[WC] bcc Fe: electronic density of states near the Fermi level (within about 0.2 eV) = 0.931 states/eV per atom, avg. Fermi velocity vF = 4.101 10⁵ m/s, spin polarisation near the Fermi level = 47.61 %, maximum atom-resolved spin moment = 2.193 μ_B; vs experiment: ordered moment = 2.2 μB (for Fe, polarized neutron diffraction)
[LAK] Ga2CO (space group P3m1, #156): electronic density of states near the Fermi level (within about 0.2 eV) = 0.102 states/eV per atom
[DFT-PBE] Cd2HfZrO6 (space group Fm-3m, #225) (remark: doubtful): electronic density of states near the Fermi level (within about 0.2 eV) = 0.070 states/eV per atom
[SCAN] Sr2MgReO6 (space group Fm-3m, #225), P = 20 GPa: electronic density of states near the Fermi level (within about 0.2 eV) = 0.407 states/eV per atom
[RPBE] CaCu5-type YCu5 (space group P6/mmm, #191): electronic density of states near the Fermi level (within about 0.2 eV) = 0.559 states/eV per atom
[DFT (LDA)] WMo3Ni4 (space group P-6m2, #187): electronic density of states near the Fermi level (within about 0.2 eV) = 1.009 states/eV per atom
[LDA (VWN)] BiI (space group Fm-3m, #225): electronic density of states near the Fermi level (within about 0.2 eV) = 0.837 states/eV per atom, avg. Fermi velocity vF = 10.32 10⁵ m/s
[DFT-PBEsol] Si2CGe (space group P3m1, #156), P = 4 GPa: electronic density of states near the Fermi level (within about 0.2 eV) = 0.266 states/eV per atom, avg. Fermi velocity vF = 6.240 10⁵ m/s
[DFT-PBE] TaSi3C2Ge2 (space group P3m1): electronic density of states near the Fermi level (within about 0.2 eV) = 0.369 states/eV per atom
[DFT-PBEsol] Al4C2Ge (space group R3m, #160), P = 16 GPa: electronic density of states near the Fermi level (within about 0.2 eV) = 0.349 states/eV per atom
[DFT-PBEsol] NbSi4C3Ge2 (space group P3m1, #156), P = 6 GPa: electronic density of states near the Fermi level (within about 0.2 eV) = 0.369 states/eV per atom
[PBE+SOC] hcp Ti: electronic density of states near the Fermi level (within about 0.2 eV) = 1.035 states/eV per atom